Relaxed structures from a DFT study of a free-standing (111) film of 6 cation layers cut from monoclinic (P21/c) ZrO2; bare, doped with 1 Ge for Zr per 49 Å² cell

They can include metastable forms, forms that only their symmetry keeps from distorting, and reference structures, such as a clean host or a free molecule. Many lattices were held, and may come from another functional. Learned potentials proposed many of the starting structures, and made any amorphous part.

A film (1 Ge, 48 O and 23 Zr atoms), relaxed in r2SCAN+rVV10:
72
Lattice="7.3283 0 0 -3.1496 6.743 0 0 0 30.2" pbc="T T F"
O -1.183 6.127 7.023
O 1.752 5.451 7.286
O -0.34 1.262 7.358
O 3.467 2.09 7.542
Zr 5.232 0.688 8.026
Zr 1.638 1.088 7.968
Zr -0.152 4.888 8.217
Zr 3.185 4.147 8.291
O 1.274 3.262 8.634
O 5.254 4.131 8.673
O 0.13 6.679 9.145
O 3.125 6.009 9.283
O 5.483 1.648 9.823
O 1.109 1.001 10.021
O 3.266 3.464 10.248
O -0.172 4.431 10.431
Zr 5.293 3.44 10.758
Zr 1.354 2.973 10.871
Zr 6.554 0.243 11.047
Zr -0.492 6.542 11.157
O -2.386 5.551 11.491
O 1.508 6.552 11.674
O -0.472 2.227 11.885
O 2.413 1.562 12.129
O 1.792 3.982 12.622
O 4.699 3.289 12.843
O -0.433 5.706 13.135
O 3.469 6.705 13.293
Zr -2.336 5.248 13.72
Zr 1.568 5.731 13.653
Zr 2.827 2.546 13.888
Zr 6.256 2.079 13.959
O 4.361 1.111 14.334
O 0.926 2.112 14.505
O 3.116 4.505 14.732
O -1.307 3.831 14.967
O -1.941 6.266 15.484
O 0.97 5.605 15.721
O 6.308 1.266 15.973
O 2.882 2.239 16.143
Zr 0.982 1.274 16.504
Zr 4.421 0.802 16.595
Zr -0.908 4.839 16.736
Zr 2.514 4.386 16.788
O 0.633 3.394 17.146
O 4.523 4.341 17.299
O 2.529 0.045 17.616
O 2.336 6.131 17.818
O 4.79 1.753 18.417
O 0.373 1.184 18.589
O 2.55 3.625 18.785
O -0.844 4.48 18.951
Zr 4.569 3.551 19.289
Zr 0.718 3.093 19.388
Zr 5.882 0.345 19.643
Zr -1.166 6.641 19.726
O 4.308 5.664 19.941
O 0.859 6.447 20.204
O 1.847 1.723 20.598
O 6.161 2.325 20.552
O 3.771 3.473 21.174
O 0.638 3.926 21.414
O -1.179 5.929 21.709
O 2.841 6.673 21.733
Zr 4.26 5.165 22.144
Ge -0.651 2.866 22.231
Zr 0.973 5.972 22.235
Zr 2.382 2.495 22.471
O 3.543 0.98 23.026
O 0.509 1.898 23.095
O 5.518 3.751 23.141
O 2.481 4.534 23.177

A film (1 Ge, 48 O and 23 Zr atoms), relaxed in r2SCAN+rVV10:
72
Lattice="7.3283 0 0 -3.1496 6.743 0 0 0 30.2" pbc="T T F"
O -1.166 6.12 7.013
O -0.327 1.247 7.35
O 1.765 5.442 7.279
O 3.481 2.082 7.534
Zr 5.244 0.679 8.019
Zr 1.651 1.079 7.961
Zr -0.138 4.881 8.209
Zr 3.197 4.138 8.283
O 1.285 3.253 8.626
O 5.265 4.128 8.666
O 0.142 6.672 9.138
O 3.129 5.997 9.281
O 5.501 1.643 9.813
O 1.12 0.992 10.013
O 3.279 3.445 10.238
O -0.158 4.425 10.422
Zr 5.305 3.434 10.751
Zr 1.365 2.966 10.863
Zr 6.565 0.237 11.04
Zr -0.481 6.532 11.149
O -2.376 5.543 11.483
O 1.516 6.559 11.671
O -0.461 2.224 11.877
O 2.409 1.548 12.13
O 1.816 3.983 12.604
O 4.709 3.284 12.834
O -0.42 5.676 13.122
O 3.482 6.704 13.282
Zr 1.577 5.728 13.647
Zr -2.327 5.246 13.715
Zr 6.264 2.076 13.948
Zr 2.837 2.547 13.876
O 4.365 1.105 14.322
O 0.928 2.137 14.5
O 3.125 4.509 14.723
O -1.334 3.816 14.983
O -1.904 6.28 15.464
O 0.972 5.6 15.712
O 6.324 1.222 15.944
O 2.891 2.245 16.122
Zr 0.985 1.283 16.492
Zr 4.426 0.806 16.577
Zr -0.914 4.843 16.734
Zr 2.515 4.378 16.776
O 0.613 3.395 17.132
O 4.513 4.398 17.318
O 2.537 0.067 17.617
O 2.311 6.115 17.826
O 4.86 1.794 18.345
O 0.368 1.168 18.575
O 2.55 3.551 18.737
O -0.845 4.509 18.959
Zr 4.543 3.555 19.307
Zr 0.685 3.124 19.385
Zr 5.925 0.372 19.587
Zr -1.143 6.674 19.703
O 4.384 5.67 19.982
O 0.871 6.573 20.175
O 1.78 1.73 20.593
O 6.023 2.347 20.578
O 3.679 3.55 21.178
O 0.913 4.075 21.199
O 2.929 6.737 21.704
O -1.088 6.086 21.851
Zr 4.329 5.161 22.168
Zr 1.003 5.992 22.157
Zr 1.994 2.764 22.347
Ge 5.811 2.177 22.442
O 4.2 1.328 22.795
O 0.197 2.004 22.989
O 5.423 3.769 23.125
O 2.375 4.66 23.187

A film (1 Ge, 48 O and 23 Zr atoms), relaxed in r2SCAN+rVV10:
72
Lattice="7.3283 0 0 -3.1496 6.743 0 0 0 30.5" pbc="T T F"
O -1.148 6.102 7.021
O 1.784 5.424 7.286
O -0.308 1.23 7.356
O 3.5 2.065 7.539
Zr 5.262 0.662 8.026
Zr 1.67 1.062 7.968
Zr -0.119 4.863 8.216
Zr 3.216 4.12 8.29
O 1.305 3.235 8.633
O 5.284 4.11 8.672
O 0.161 6.655 9.145
O 3.148 5.978 9.289
O 5.521 1.625 9.819
O 1.139 0.974 10.02
O 3.299 3.424 10.244
O -0.138 4.408 10.428
Zr 5.324 3.417 10.757
Zr 1.385 2.949 10.87
Zr 6.584 0.219 11.046
Zr -0.461 6.514 11.157
O -2.357 5.525 11.49
O 1.535 6.545 11.679
O -0.442 2.208 11.883
O 2.423 1.528 12.14
O 1.844 3.97 12.608
O 4.729 3.266 12.842
O -0.398 5.648 13.127
O 3.504 6.687 13.288
Zr -2.307 5.228 13.723
Zr 1.598 5.711 13.655
Zr 2.856 2.534 13.882
Zr 6.283 2.058 13.953
O 4.381 1.087 14.325
O 0.943 2.132 14.505
O 3.145 4.496 14.736
O -1.322 3.792 14.998
O -1.871 6.267 15.463
O 0.995 5.578 15.718
O 6.345 1.182 15.941
O 2.91 2.237 16.122
Zr 1.001 1.27 16.493
Zr 4.438 0.796 16.574
Zr -0.885 4.831 16.738
Zr 2.539 4.356 16.793
O 0.64 3.383 17.145
O 4.533 4.397 17.325
O 2.563 0.061 17.611
O 2.283 6.091 17.859
O 4.878 1.79 18.317
O 0.395 1.155 18.561
O 2.591 3.502 18.767
O -0.824 4.515 18.963
Zr 4.589 3.551 19.302
Zr 0.7 3.099 19.397
Zr 5.895 0.333 19.602
Zr -1.15 6.716 19.678
O 4.346 5.7 19.907
O 0.863 6.685 20.287
O 6.038 2.299 20.523
O 1.715 1.713 20.68
O 0.958 4.118 21.149
O 3.882 3.616 21.312
O -1.234 5.926 21.737
O 3.004 6.411 21.902
Ge 4.413 5.263 22.002
Zr 0.898 5.916 22.294
Zr 1.811 2.8 22.5
Zr 5.472 2.463 22.56
O 3.89 1.249 22.921
O 0.062 2.164 23.117
O 4.998 4.242 23.386
O 1.703 4.556 23.479

A film (1 Ge, 48 O and 23 Zr atoms), relaxed in r2SCAN+rVV10:
72
Lattice="7.3283 0 0 -3.1496 6.743 0 0 0 30.4" pbc="T T F"
O -1.146 6.078 6.985
O -0.308 1.2 7.322
O 1.784 5.398 7.252
O 3.5 2.04 7.504
Zr 1.671 1.037 7.933
Zr 5.262 0.636 7.991
Zr -0.119 4.84 8.181
Zr 3.215 4.093 8.256
O 1.303 3.209 8.598
O 5.282 4.089 8.639
O 0.16 6.632 9.11
O 3.14 5.95 9.259
O 5.526 1.603 9.781
O 1.137 0.949 9.985
O 3.299 3.39 10.207
O -0.138 4.386 10.392
Zr 5.324 3.394 10.722
Zr 1.382 2.925 10.835
Zr 6.583 0.199 11.012
Zr -0.463 6.491 11.122
O -2.361 5.499 11.453
O 1.53 6.534 11.646
O -0.445 2.19 11.851
O 2.409 1.5 12.114
O 1.852 3.953 12.565
O 4.723 3.24 12.804
O -0.398 5.609 13.083
O 3.503 6.669 13.247
Zr 1.596 5.691 13.617
Zr -2.314 5.204 13.677
Zr 2.854 2.519 13.845
Zr 6.281 2.037 13.924
O 4.375 1.066 14.294
O 0.937 2.13 14.475
O 3.141 4.486 14.696
O -1.346 3.77 14.968
O -1.848 6.269 15.397
O 0.986 5.55 15.677
O 6.353 1.13 15.903
O 2.904 2.233 16.079
Zr 4.423 0.775 16.534
Zr 1.009 1.249 16.451
Zr -0.9 4.85 16.689
Zr 2.53 4.346 16.759
O 0.601 3.357 17.107
O 4.509 4.44 17.272
O 2.552 0.072 17.575
O 2.233 6.064 17.841
O 4.915 1.802 18.228
O 0.441 1.111 18.571
O 2.584 3.463 18.724
O -0.852 4.577 18.893
Zr 4.594 3.532 19.24
Zr 0.63 3.108 19.285
Zr 5.892 0.354 19.563
Zr -1.206 6.702 19.714
O 4.275 5.64 19.942
O 3.94 0.053 20.228
O 6.165 2.301 20.361
O 1.714 1.831 20.759
O 0.758 4.191 21.009
O 4.078 3.364 21.238
O -1.202 6.006 21.728
O 2.842 6.731 21.752
Ge 1.449 2.974 22.155
Zr 4.238 5.14 22.157
Zr 0.86 6.058 22.182
Zr 5.518 2.266 22.477
O 2.211 4.4 22.981
O 4.067 1.045 23.14
O 0.178 2.212 23.054
O 5.231 3.993 23.415

A film (1 Ge, 48 O and 23 Zr atoms), relaxed in r2SCAN+rVV10:
72
Lattice="7.3283 0 0 -3.1496 6.743 0 0 0 30.3" pbc="T T F"
O -1.209 6.177 7.023
O 1.726 5.501 7.285
O -0.366 1.313 7.355
O 3.44 2.14 7.542
Zr 5.205 0.739 8.024
Zr 1.611 1.138 7.969
Zr -0.177 4.939 8.216
Zr 3.158 4.198 8.29
O 1.249 3.313 8.635
O 5.229 4.179 8.671
O 0.106 6.728 9.144
O 3.101 6.061 9.279
O 5.454 1.696 9.822
O 1.084 1.051 10.02
O 3.24 3.52 10.247
O -0.197 4.481 10.433
Zr 5.268 3.489 10.754
Zr 1.33 3.024 10.872
Zr 6.525 0.288 11.046
Zr -0.517 6.591 11.157
O -2.412 5.601 11.491
O 1.482 6.602 11.678
O -0.495 2.271 11.879
O 2.4 1.617 12.119
O 1.764 4.032 12.627
O 4.678 3.338 12.84
O -0.464 5.769 13.141
O 6.592 0.005 13.3
Zr -2.362 5.29 13.718
Zr 1.539 5.778 13.665
Zr 2.802 2.59 13.885
Zr 6.234 2.123 13.951
O 4.341 1.165 14.347
O 0.907 2.145 14.486
O 3.1 4.538 14.74
O -1.322 3.877 14.96
O -1.989 6.276 15.509
O 0.944 5.649 15.709
O 6.291 1.361 15.972
O 2.841 2.272 16.147
Zr 0.968 1.285 16.486
Zr 4.409 0.891 16.613
Zr -0.924 4.833 16.742
Zr 2.476 4.432 16.787
O 0.635 3.459 17.193
O 4.485 4.366 17.332
O -0.566 6.741 17.614
O 2.346 6.228 17.745
O 0.431 1.11 18.501
O 4.779 1.925 18.459
O 2.613 3.661 18.795
O -1.037 4.353 18.993
Ge 4.447 3.644 19.107
Zr 0.675 3.063 19.411
Zr 5.902 0.359 19.578
Zr -1.182 6.602 19.667
O 4.262 5.628 19.904
O 0.868 6.403 20.122
O 1.935 1.682 20.511
O -0.841 2.07 20.5
O 4.3 3.329 20.951
O 0.895 3.944 21.221
O -1.139 5.975 21.734
O 2.83 6.666 21.789
Zr 4.33 5.058 22.071
Zr 0.958 5.803 22.089
Zr 5.763 2.131 22.4
Zr 2.091 2.47 22.381
O 3.852 1.207 22.79
O 2.499 4.426 23.024
O 0.378 1.888 23.108
O 5.358 3.845 23.277

A film (1 Ge, 48 O and 23 Zr atoms), relaxed in r2SCAN+rVV10:
72
Lattice="7.3283 0 0 -3.1496 6.743 0 0 0 30.4" pbc="T T F"
O -1.184 6.129 6.988
O -0.345 1.256 7.323
O 1.747 5.451 7.254
O 3.462 2.092 7.506
Zr 1.633 1.089 7.934
Zr 5.225 0.689 7.993
Zr -0.156 4.891 8.184
Zr 3.179 4.147 8.257
O 1.267 3.262 8.6
O 5.247 4.137 8.64
O 0.124 6.683 9.113
O 3.111 6.006 9.256
O 5.482 1.652 9.786
O 1.101 1.001 9.986
O 3.262 3.452 10.211
O -0.176 4.436 10.395
Zr 5.287 3.445 10.724
Zr 1.346 2.975 10.834
Zr 6.547 0.247 11.013
Zr -0.499 6.543 11.126
O -2.394 5.553 11.459
O 1.498 6.569 11.646
O -0.48 2.236 11.847
O 2.386 1.558 12.105
O 1.805 3.997 12.572
O 4.69 3.294 12.81
O -0.435 5.679 13.096
O 3.464 6.715 13.255
Zr 1.563 5.734 13.619
Zr -2.346 5.254 13.69
Zr 6.241 2.09 13.919
Zr 2.811 2.565 13.851
O 4.33 1.11 14.286
O 0.902 2.165 14.468
O 3.107 4.52 14.704
O -1.349 3.831 14.959
O -1.908 6.293 15.433
O 0.967 5.6 15.701
O 6.294 1.23 15.89
O 2.862 2.258 16.099
Zr 4.377 0.806 16.511
Zr 0.951 1.283 16.456
Zr -0.932 4.85 16.717
Zr 2.501 4.389 16.783
O 0.583 3.413 17.151
O 4.5 4.404 17.286
O 2.538 0.056 17.599
O 2.34 6.163 17.794
O 4.873 1.755 18.281
O 0.304 1.074 18.473
O 2.559 3.559 18.719
O -0.946 4.518 18.994
Zr 4.526 3.49 19.247
Ge 5.92 0.419 19.304
Zr 0.649 3.086 19.399
Zr -1.274 6.637 19.68
O 4.062 5.917 20.057
O 1.215 6.641 20.193
O 6.2 2.039 20.354
O 1.892 1.717 20.468
O 0.907 4.041 21.11
O 4.146 3.471 21.23
O -1.092 5.975 21.637
Zr 1.068 5.949 22.091
Zr 4.324 5.233 22.305
O 6.062 0.097 22.43
Zr 5.701 2.196 22.44
Zr 2.093 2.601 22.356
O 3.765 1.279 22.79
O 2.409 4.503 23.046
O 0.362 2.112 23.052
O 5.348 3.95 23.412

A film (1 Ge, 48 O and 23 Zr atoms), relaxed in r2SCAN+rVV10:
72
Lattice="7.3283 0 0 -3.1496 6.743 0 0 0 30.3" pbc="T T F"
O -1.324 6.224 7.004
O 1.635 5.553 7.24
O -0.47 1.413 7.314
O 3.338 2.183 7.515
Zr 1.499 1.194 7.938
Zr 5.111 0.792 7.977
Zr 3.073 4.251 8.243
Zr -0.273 4.976 8.175
O 1.177 3.378 8.625
O 5.152 4.179 8.608
O 3.185 0.007 9.106
O 3.077 6.135 9.186
O 5.318 1.694 9.813
O 1.007 1.115 9.972
O 3.155 3.674 10.228
O -0.302 4.502 10.41
Zr 5.19 3.493 10.696
Zr 1.269 3.11 10.872
Zr 6.442 0.266 11.001
Zr -0.611 6.656 11.099
O -2.456 5.67 11.476
O 1.395 6.56 11.635
O -0.506 2.197 11.833
O 2.418 1.739 11.979
O 4.67 3.311 12.726
O 1.659 4.152 12.742
O -0.482 5.868 13.091
O 3.199 6.545 13.293
Ge 1.343 5.869 13.443
Zr -2.423 5.236 13.664
Zr 2.78 2.574 13.831
Zr 6.218 2.056 13.879
O 4.301 1.088 14.184
O 0.908 1.927 14.344
O -1.194 3.84 14.789
O 3.382 4.288 14.762
O 1.139 5.547 15.347
O -2.005 6.181 15.444
O 6.282 1.315 15.879
O 2.842 2.132 16.041
Zr 4.422 0.714 16.408
Zr 0.977 1.205 16.381
Zr -0.885 4.753 16.603
Zr 2.591 4.297 16.656
O 0.672 3.369 17.019
O 4.598 4.239 17.212
O -0.546 6.667 17.466
O 2.337 6.047 17.637
O 4.799 1.663 18.23
O 0.429 1.051 18.439
O 2.62 3.509 18.673
O -0.815 4.435 18.863
Zr 4.628 3.437 19.182
Zr 0.745 3.034 19.285
Zr 5.915 0.28 19.445
Zr -1.153 6.549 19.568
O 4.307 5.577 19.885
O 0.878 6.477 20.07
O 6.174 2.229 20.305
O 1.833 1.612 20.488
O 0.981 3.961 21.077
O 4.009 3.319 21.191
O -1.119 5.879 21.65
O 2.855 6.722 21.688
Zr 0.956 5.836 22.041
Zr 4.294 5.109 22.109
Zr 2.059 2.549 22.303
Zr 5.659 2.158 22.36
O 3.828 1.157 22.784
O 0.306 1.957 22.973
O 2.391 4.534 23.041
O 5.342 3.871 23.296

A film (1 Ge, 48 O and 23 Zr atoms), relaxed in r2SCAN+rVV10:
72
Lattice="7.3283 0 0 -3.1496 6.743 0 0 0 30.3" pbc="T T F"
O -1.287 6.208 6.99
O -0.44 1.37 7.323
O 1.656 5.54 7.259
O 3.365 2.175 7.517
Zr 1.537 1.171 7.932
Zr 5.137 0.779 7.998
Zr -0.254 4.968 8.183
Zr 3.09 4.24 8.261
O 1.18 3.351 8.606
O 5.159 4.206 8.641
O 3.185 0.009 9.108
O 3.066 6.114 9.227
O 5.363 1.724 9.809
O 1.02 1.085 9.986
O 3.161 3.598 10.23
O -0.275 4.503 10.412
Zr 5.192 3.521 10.741
Zr 1.26 3.048 10.831
Zr 6.462 0.309 11.015
Zr -0.58 6.618 11.121
O -2.462 5.646 11.484
O 1.432 6.566 11.618
O -0.554 2.277 11.851
O 2.38 1.663 12.052
O 1.634 4.005 12.634
O 4.621 3.387 12.806
O -0.525 5.898 13.138
O 6.511 0.012 13.281
Zr 1.494 5.759 13.61
Zr -2.4 5.369 13.739
Zr 6.157 2.173 13.911
Zr 2.735 2.556 13.859
O 4.31 1.205 14.326
O 0.83 2.112 14.478
O 3.096 4.468 14.697
O -1.305 3.974 14.856
O 0.951 5.589 15.626
O -2.036 6.428 15.613
O 6.281 1.381 15.923
O 2.631 2.073 16.145
Ge 0.768 1.405 16.302
Zr 4.343 0.773 16.535
Zr 2.499 4.33 16.739
Zr -0.931 4.861 16.7
O 0.584 3.35 17.034
O 4.526 4.18 17.176
O 2.447 6.114 17.652
O -0.322 6.57 17.666
O 0.558 1.068 18.218
O 4.764 1.673 18.318
O 2.571 3.615 18.728
O -0.867 4.405 18.888
Zr 4.601 3.463 19.191
Zr 0.719 3 19.264
Zr 5.947 0.262 19.463
Zr -1.085 6.556 19.577
O 4.348 5.623 19.897
O 0.946 6.445 20.113
O 6.229 2.186 20.301
O 1.82 1.608 20.456
O 0.976 3.938 21.09
O 4.05 3.327 21.192
O -1.08 5.88 21.688
O 2.896 6.702 21.748
Zr 4.347 5.111 22.134
Zr 0.996 5.802 22.073
Zr 2.072 2.542 22.298
Zr 5.692 2.139 22.366
O 3.857 1.157 22.774
O 0.338 1.936 22.988
O 2.419 4.496 23.057
O 5.374 3.85 23.31

A film (1 Ge, 48 O and 23 Zr atoms), relaxed in r2SCAN+rVV10:
72
Lattice="7.3283 0 0 -3.1496 6.743 0 0 0 30.4" pbc="T T F"
O -1.204 6.175 6.995
O -0.363 1.315 7.343
O 1.729 5.502 7.27
O 3.437 2.132 7.526
Zr 1.619 1.128 7.949
Zr 5.212 0.733 8.009
Zr -0.184 4.931 8.195
Zr 3.161 4.199 8.265
O 1.242 3.308 8.606
O 5.228 4.168 8.633
O 0.099 6.71 9.13
O 3.133 6.071 9.246
O 5.434 1.676 9.823
O 1.111 1.052 10.02
O 3.228 3.54 10.218
O -0.212 4.462 10.425
Zr 5.255 3.473 10.739
Zr 1.313 3.005 10.821
Zr 6.508 0.26 11.042
Zr -0.522 6.591 11.157
O -2.425 5.616 11.487
O 1.481 6.509 11.639
O -0.464 2.212 11.869
O 2.484 1.65 12.112
O 1.776 3.939 12.615
O 4.715 3.318 12.766
O -0.48 5.766 13.107
O 3.354 6.68 13.345
Zr 1.501 5.67 13.621
Ge 2.74 2.572 13.695
Zr -2.383 5.236 13.713
Zr 6.22 2.124 13.935
O 4.139 1.391 14.334
O 1.118 2.094 14.449
O 3.103 4.216 14.647
O -1.199 3.882 14.871
O -2.044 6.212 15.49
O 1.032 5.636 15.646
O 6.294 1.332 15.861
Zr 1.017 1.267 16.473
O 2.835 2.218 16.457
Zr 4.399 0.854 16.565
Zr -0.912 4.823 16.729
Zr 2.531 4.321 16.772
O 0.611 3.413 17.142
O 4.55 4.292 17.275
O -0.598 6.707 17.578
O 2.374 6.139 17.747
O 4.819 1.754 18.354
O 0.424 1.126 18.543
O 2.573 3.667 18.823
O -0.859 4.505 18.965
Zr 4.589 3.533 19.295
Zr 0.707 3.101 19.402
Zr 5.911 0.338 19.55
Zr -1.17 6.631 19.685
O 4.304 5.655 20.005
O 0.864 6.543 20.172
O 6.157 2.302 20.421
O 1.831 1.7 20.589
O 0.935 4.028 21.204
O 3.993 3.399 21.302
O 5.989 0.046 21.802
O -1.135 5.97 21.768
Zr 0.942 5.907 22.148
Zr 4.284 5.182 22.23
Zr 2.042 2.623 22.416
Zr 5.651 2.226 22.469
O 3.817 1.233 22.891
O 0.296 2.012 23.086
O 2.378 4.602 23.153
O 5.337 3.943 23.405
